Calculated properties

monoclinic gallium oxide, Sn-Zn pair (Sn_Ga–Zn_Ga), charge 0, on the Ga site with 6 O at 1.94 to 2.07 Å by DFT-r2SCAN (remark: such values missed their lab check) -> initial-state ΔBE(O 1s) vs. defect-free crystal (single atom at r = 1.3 Å from defect center) 0.03 eV, initial-state ΔBE(O 1s) vs. defect-free crystal (single atom at r = 1.5 Å from defect center) 0.03 eV, initial-state ΔBE(O 1s) vs. defect-free crystal (single atom at r = 2.5 Å from defect center) -0.42 eV, O 1s BE shift vs. the defect-free crystal in the initial-state approximation (single atom 2.6 Å from the defect centre, 3rd highest in value of 3 environments at this distance) -0.33 eV, initial-state ΔE_B(O 1s) w.r.t. perfect crystal (one atom at r = 2.6 Å from defect center, 2nd highest value of 3 site types at this r) 0.26 eV, O 1s binding energy shift from the defect-free crystal in the initial-state approximation, for one atom 2.6 Å from the defect centre (highest value of 3 site types at this distance) 0.40 eV
monoclinic HfO2 in P21/c, Nb on Hf's site next to Y on Hf's site, charge 0 by DFT-r2SCAN (remark: such values missed their lab check) -> initial-state ΔE_B(O 1s), defective minus perfect crystal, for a single atom 3.0 Å from the defect centre (lower signed value of 2 site types there) -0.11 eV, O 1s BE shift vs. defect-free bulk in the initial-state approximation (single atom 3.0 Å from the defect centre, higher-valued of 2 environments at this distance) 0.29 eV, initial-state ΔBE(O 1s) vs. defect-free crystal (single atom at r = 3.3 Å from defect center) -0.28 eV, initial-state ΔE_B(O 1s), defective minus perfect crystal, for a single atom 3.8 Å from the defect centre (lower signed value of 2 site types there) -0.23 eV, O 1s BE shift vs. defect-free bulk in the initial-state approximation (single atom 3.8 Å from the defect centre, higher-valued of 2 environments at this distance) 0.23 eV, initial-state ΔBE(O 1s) vs. defect-free crystal (single atom at r = 4.0 Å from defect center) 0.34 eV
C-type yttrium oxide, Al-Ca pair (Al_Y–Ca_Y), charge -1, on the Y site with 6 O at 2.25 to 2.33 Å by DFT-r2SCAN (remark: such values missed their lab check) -> initial-state ΔBE(O 1s) vs. defect-free crystal (single atom at r = 1.1 Å from defect center) -0.43 eV, initial-state ΔE_B(O 1s), defective minus perfect crystal, for a single atom 2.7 Å from the defect centre (lower signed value of 2 site types there) -0.49 eV, oxygen 1s initial-state chemical shift in binding energy, referenced to the perfect lattice and averaged over the 2 atoms in the higher-valued of 2 distinct sets lying 2.7 Å from the centre of the defect -0.06 eV, initial-state ΔE_B(O 1s), defective minus perfect crystal, for a single atom 3.0 Å from the defect centre (lower signed value of 2 site types there) -0.54 eV, O 1s BE shift vs. defect-free bulk in the initial-state approximation (single atom 3.0 Å from the defect centre, higher-valued of 2 environments at this distance) -0.45 eV, initial-state ΔBE(O 1s) vs. defect-free crystal (single atom at r = 3.3 Å from defect center) -0.72 eV
monoclinic zirconia, Ga-Y pair (Ga_Zr–Y_Zr), charge -2 by DFT-r2SCAN (remark: such values missed their lab check) -> O 1s BE shift vs. defect-free bulk in the initial-state approximation (single atom 3.1 Å from the defect centre, higher-valued of 2 environments at this distance) -0.58 eV, initial-state ΔBE(O 1s) vs. defect-free crystal (single atom at r = 3.2 Å from defect center) -0.53 eV, initial-state ΔBE(O 1s) vs. defect-free crystal (single atom at r = 3.3 Å from defect center) -1.01 eV, initial-state ΔBE(O 1s) vs. defect-free crystal (single atom at r = 3.5 Å from defect center) -0.38 eV, initial-state ΔBE(O 1s) vs. defect-free crystal (single atom at r = 3.9 Å from defect center) -0.50 eV, initial-state ΔBE(O 1s) vs. defect-free crystal (single atom at r = 4.0 Å from defect center) -0.35 eV